First-principles data

Within r²SCAN+rVV10, the reaction B-O-H* + SiH3(NiPr2) → B-O-SiH3* + HNiPr2 (next cycle's ligand exchange; following O-H* + BCl3 → O-BCl2* + HCl and then O-BCl2* + H2O → O-BCl(OH)* + HCl and then O-BCl(OH)* + H2O → O-B(OH)2* + HCl; the grafted B is bonded to one O of the surface) on (101)-oriented alpha-cristobalite SiO2 with a silanol number of 4.9 OH/nm2 (all single silanols) (calculated in a cell of 1.63 square nanometers) is found to have a position of the slab's highest filled level on the vacuum scale prior to the reaction step of -8.05 eV, a position of the initial slab's lowest empty electronic state relative to E_vac of -1.42 eV, an energy of the slab's highest occupied state with respect to vacuum after reaction and desorption of any gaseous byproduct of -8.04 eV and an energy of the slab's lowest unoccupied state relative to the vacuum level after reaction and removal of any gas-phase product of -1.46 eV.